{"compound": "hydroxylated α-Al2O3(0001) slab carrying 15.3 bridging OH groups per square nanometer of surface", "system": "surface O atom (bonded to 2 Al, and to Hf of the adsorbate; level with the adsorbate-free surface's top heavy atom) beside the adsorbed product of the step O-H* + Hf(OMe)4 → O-Hf(OMe)3* + MeOH, adsorbed at a surface density of 0.73 × 10¹⁴ per cm²", "method": "HSE06 ΔSCF on r²SCAN+rVV10 geometries", "remark": "its lab check passed, but had no case like this; the product may have lower forms", "O 1s BE (vs. E_vac of the adsorbate-free surface, one-point calibration to experiment) [eV]": 533.55, "ΔBE(O 1s) vs. the substrate peak [eV]": -0.60}
{"compound": "gas-phase dissociation W(O)Me → WO + CH3", "method": "PBE0-D3(BJ)//ωB97X-D3(BJ)", "remark": "not checked against measurements; a ground state's spin is unsure", "energy required to break the bond at T = 0 K [eV]": 2.92}
{"compound": "gas-phase reaction Hf(nPr)(NMe2)3 → HfH(NMe2)3 + propene", "method": "ωB97M-V//PBE0-D3(BJ)", "remark": "not checked against measurements", "one-step enthalpic barrier at 298 K [kJ/mol]": 137.1, "ΔG^‡ for one step at 298 K, 1 bar [kJ/mol]": 139, "ΔG^‡ for one step at 500 K, 1 bar [kJ/mol]": 140, "ΔG^‡ for one step at 700 K, 1 bar [kJ/mol]": 141}
{"compound": "amorphous InGaZnO_x (In/Ga/Zn molar ratio 1/1/2)", "system": "O atom (neighbours Zn at 1.94 Å (which has 4 O), Zn at 1.97 Å (4 O), Zn at 1.99 Å (4 O), In at 2.25 Å (6 O)), melt-quench model no. 3, without defects, 1 eV smearing, energy calibration from the experimental ZnO peak position", "method": "r²SCAN with a full core hole", "remark": "such values missed their lab check; a learned potential made the glass", "X-ray absorption onset E_onset at the O K edge (0.25 Mb criterion) [eV]": 532.08, "E_centroid (O K-edge XAS, 528–548 eV) [eV]": 538.66, "O K-edge XANES peak energy (peak 1 of 3) [eV]": 535.0, "O K-edge absorption peak energy (2nd of 3 peaks) [eV]": 537.2, "energy position of peak 3 of 3 in the O K-edge absorption spectrum [eV]": 545.7}
{"compound": "a-Si3N4 with 4.3 NH2 sites/nm² and 4.3 NH sites/nm²", "system": "band of the symmetric N-H stretch of weakly hydrogen-bonded NH2 bonded to Si (one mode per cell), simulation cell of 1.2 nm²", "method": "r²SCAN+rVV10", "remark": "such values missed their lab check in r2SCAN+rVV10; one small patch, and a learned potential made the glass", "harmonic frequency [cm^-1]": 3444, "harmonic wavenumber with deuterium substituted for hydrogen [cm^-1]": 2492}
{"compound": "the gas-phase dissociative electron attachment e⁻ + nBuSH → nPr + CH2SH⁻", "system": "parent molecule: 1-butanethiol", "method": "CCSD(T)//ωB97X-D3(BJ)", "remark": "not checked against measurements", "thermochemical reaction threshold ΔE(0 K) [eV]": 2.96}
{"compound": "one Mo atom on free-standing monolayer 1H-WS2 with O in place of one S of the upper face", "method": "r²SCAN+rVV10", "remark": "not checked against measurements; assumes that the spin changes freely; a lower state that displaces an atom of the sheet isn't counted", "penetration barrier through the sheet from the most stable site [eV]": 3.86}
{"compound": "Si22C22O33H66 supercell representing low-k OSG (SiCOH) with one terminal methyl per Si", "system": "reaction Si-O + H2 → Si-H + H-O of one molecule with one Si-O bond, at one 1.63 Å bond picked for a low product, with the attacked Si bonded to 3 O and 1 C, and the leaving O to 2 Si at an angle of 135° to the bond, with the molecule beside it, before it reacts", "method": "r²SCAN+rVV10", "remark": "the glass is a bond-switching model", "interatomic distance from the attacked Si center to the leaving-group O [Å]": 1.63, "Si···H separation of the attacked centre and the guest molecule's attacking atom [Å]": 3.14, "H(attacking)–H(transferred) distance [Å]": 0.74, "leaving O–transferred H separation [Å]": 2.24}
{"compound": "Si-Si bond breaking by HO2⁻ in water via the O-O-preserving pathway for silicon modeled as a Si(SiH3)F2-SiH3 cluster", "system": "plus 3 explicit H2O, etchant conc. 1 M, proceeding associatively", "method": "PBE0-D3(BJ)/SMD//B3LYP-D4", "remark": "this method missed its lab check; rough, as its top isn't a saddle", "Gibbs free energy of activation ΔG‡ at 25 °C for the greatest climb from the reactants or any previously reached minimum (whether or not on the path) [kJ/mol]": 69.1, "log10 of the per-bond transition state theory rate in s⁻¹ at 25 °C in 1 M etchant": 0.7}
{"compound": "gas-phase dissociative ionization e⁻ + AlMe(OSiMe3) → AlMe + OSiMe3⁺ (rearranged) + 2 e⁻", "method": "CCSD(T)//ωB97X-D3(BJ)", "remark": "not checked against measurements", "thermochemical reaction threshold ΔE(0 K) [eV]": 10.27}
{"compound": "hexagonal wurtzite Al0.67Sc0.33N(0001) slab between the Ti-terminated (111) surfaces of two TiC electrodes shorted together", "system": "8 cation layers, ordered alloy whose minority cations form zigzag chains, rocksalt TiC pseudomorphic to the film, single ferroelectric domain, abrupt junctions", "method": "spin-polarized r²SCAN+rVV10 on geometries relaxed without spin", "remark": "the same calculation in HSE06 missed its lab check; the electrode is strained by up to 7.1%; a band edge is near the Fermi level in r2SCAN+rVV10, so carriers may spill into the film", "electron Schottky barrier height with polarization pointing away from the interface [eV]": 0.60, "EC − EF at the interface that the polarisation points towards [eV]": 0.20, "p-type Schottky barrier with polarisation pointing away from the interface [eV]": 2.62, "hole barrier height for polarization directed toward the interface [eV]": 3.01}
{"compound": "originally adsorbate-free Ge(100) with buckled dimer rows in p(2×2) order, with 1.6 Cl nm⁻² added by adsorption", "system": "cell area 1.28 nm²", "method": "r²SCAN+rVV10", "mean Bader charge per added chlorine atom bonded to 1 Ge [e]": -0.56, "average Cl–Ge bond length of added Cl bonded to 1 Ge [Å]": 2.180}
{"compound": "hexagonal GaN", "system": "tin–hydrogen defect pair (Sn_Ga–H_i), charge 0, atom: Sn with 1 H at 1.82 Å and 4 N at 2.08 to 2.11 Å, part of the defect", "method": "HSE06 ΔSCF on r²SCAN geometries", "remark": "such values missed their lab check, which had only other elements", "ΔEB(Sn 3d) relative to Sn_Ga (q = +1) [eV]": -0.97}
{"compound": "Si–Si bond cleavage by aqueous HF2⁻ at the (100)-like SiHF-Si edge site of the H-terminated Si10 cage cluster", "system": "3 extra explicit H2O, [etchant] = 1 M, associative alternative to the lowest pathway found", "method": "ωB97M-V/C-PCM//B3LYP-D4", "remark": "this method missed its lab check; rough, as a constrained structure stands in for a saddle", "Gibbs free energy barrier at 25 °C (largest rise from the reactants or any preceding minimum) [kJ/mol]": 73.6}
{"compound": "reaction H2O2 + GeH(GeH3)2(SiH3) → H2O + Ge(OH)(GeH3)2(SiH3) in aqueous solution", "system": "solutes in molecular (undissociated) form, 1 M in pure water, implicit solvation only", "method": "ωB97M-V/SMD//B3LYP-D4", "remark": "checked against only a few measurements", "free-energy change ΔG from reactants to products at 25 °C [kJ/mol]": -345.9, "electronic reaction energy [kJ/mol]": -361.6}
{"compound": "m-HfO2", "system": "iron on the hafnium site (FeHf), defect conc. 1E20/cm3, q = -1, 5 unpaired e⁻, excl. free-carrier scattering", "method": "r²SCAN + T-matrix and Boltzmann transport", "remark": "this method missed its lab check on dopants that give free carriers; the defect's scattering is probably a little low; leaves out scattering by the defect's spin or reorientation; the host's anharmonic force constants fit less well than usual", "average phonon-defect scattering rate at 1.5 THz due to force-constant changes only [ns⁻¹]": 5.7, "average phonon-defect scattering rate at 2 THz due to force-constant changes only [ns⁻¹]": 58, "average phonon-defect scattering rate at 3 THz due to force-constant changes only [ns⁻¹]": 68, "average phonon-defect scattering rate at 4 THz due to force-constant changes only [ns⁻¹]": 47, "average phonon-defect scattering rate at 6 THz due to force-constant changes only [ns⁻¹]": 56, "average phonon-defect scattering rate at 8 THz due to force-constant changes only [ns⁻¹]": 62}
{"compound": "ZrO2(-111) (monoclinic, initially bare) after O → S substitution at 10.5 nm⁻²", "system": "cell area 1.33 nm²", "method": "HSE06//r²SCAN+rVV10", "remark": "a rebuilt layer, which a real surface needn't reach", "energy of the highest occupied electronic state in the slab's upper half, with the vacuum level at zero [eV]": -7.14, "conduction band edge of the slab's upper half on the absolute (vacuum) scale [eV]": -4.47}
{"compound": "AlN(10-10), with one NH2 on each top Al and one H on each top N, after replacing 4.3 NH2 per nm² by Cl", "system": "removal of one surface atom as AlCl3(g), 0.93 nm² cell", "method": "HSE06//r²SCAN+rVV10", "remark": "not checked against measurements; an upper bound", "E_removal (easiest site found, any ligands from the surface) [eV]": 7.43}
{"compound": "zircon-type HfSiO4", "system": "aluminum on the silicon site (AlSi), net magnetization 2 μB (q = +1), 1 μB (q = 0)", "method": "HISS", "remark": "the same atoms are lower as another defect", "offset ΔQ of the potential energy curve minima for charge states +1 and 0 [amu^½ Å]": 3.13, "maximum atomic displacement between charge states +1 and 0 [Å]": 0.20}
{"compound": "an isolated pair of neutral H and Y atoms", "system": "lowest electronic state found, head-on collision, by centre-of-mass energy", "method": "scalar-relativistic PBE0", "remark": "not checked against measurements", "minimum internuclear distance at a collision energy of 1000 eV [Å]": 0.1792, "minimum internuclear distance at a collision energy of 3000 eV [Å]": 0.0947}
{"compound": "a free-standing (001) film of 6 cation layers cut from brookite (Pbca) TiO2", "system": "indexed on a 9.2 × 5.4 × 5.1 Å cell, with 2 × (O added as a peroxide) on each face per 50 Å² cell", "method": "r²SCAN+rVV10", "remark": "not checked against measurements", "surface stress σs parallel to the 5.44 Å side of the cell (+ tensile, − compressive) [N/m]": 2.64, "surface stress σs perpendicular to the 5.44 Å cell vector (negative if compressive) [N/m]": 4.27, "shear surface stress abs(f12) (axis 1 along the 5.44 Å lattice vector) [N/m]": 0.02}
{"compound": "otherwise clean Si(001)-2×1", "system": "reaction CH3* + H* → CH4(g) (recombinative desorption) at neighbouring atoms of two dimers in one row (Si-CH3 and Ge-H), 2.36 nm² cell", "method": "HSE06-D3(BJ)//r²SCAN+rVV10", "remark": "r2SCAN+rVV10 missed its lab check on barriers", "activation energy barrier (Ea) [eV]": 2.59, "Eb,rev referenced to the adsorbed products [eV]": 1.59}
{"compound": "reaction 6 Al3Ti(s) + Al(C2H5)3(g) → 6 TiC(s) + 19 Al(s) + 15/2 H2(g)", "method": "RPBE//rev-vdW-DF2", "remark": "this method missed its lab check, putting depositions too far uphill", "electronic energy of reaction [eV]": 2.51, "reaction Gibbs energy at 200 °C with all gaseous species at partial pressures of 1 bar [eV]": -2.72, "reaction Gibbs energy at 300 °C with all gaseous species at partial pressures of 1 bar [eV]": -3.47, "reaction Gibbs energy at 400 °C with all gaseous species at partial pressures of 1 bar [eV]": -4.23}
{"compound": "rutile GeO2", "space_group": "P42/mnm", "system": "interstitial B", "method": "r²SCAN with HSE06 band edges", "remark": "a lower state may be missing; an unsure finite-size correction; the host's gap may be too narrow", "trap level Et − Ev (+3/+1) [eV]": 3.26, "trap depth Ec − Et (+3/+1) [eV]": 0.50}